Simulation summary

r2SCAN meta-GGA run on Ag5CuSn2 (Pm) finished: electronic DOS in a window of about ±0.2 eV centered on the Fermi energy = 0.255 states/eV per atom